formula  system  theory  remark  base-10 logarithm of the forward rate per unoccupied site in s⁻¹, from the gas at 1 Torr, 25 °C  base-10 logarithm of the forward rate per unoccupied site in s⁻¹, from the gas at 1 Torr, 250 °C  base-10 logarithm of the forward rate per unoccupied site in s⁻¹, from the gas at 1 Torr, 600 °C  log10 of the surface reaction rate constant in s⁻¹ at 25 °C, from the adsorbed state  log10 of the surface reaction rate constant in s⁻¹ at 250 °C, from the adsorbed state  log10 of the surface reaction rate constant in s⁻¹ at 600 °C, from the adsorbed state
silicon (100)-(2×1) with a single fluorine on each dimer atom  etch step (*Ge)(*Si)(*SiF)SiF + HF(g) → (*Ge)(*Si)SiF2 + *SiHF (HF breaking the Si-Si dimer bond; Ge in place of one of the site's Si neighbours), simulation cell with a 1.18 nm² cross-section parallel to the surface  transition-state theory on HSE06-D3(BJ)//r²SCAN+rVV10  r2SCAN+rVV10 missed its lab check on barriers  -18.2  -9.0  -4.0  -13.4  -2.3  3.6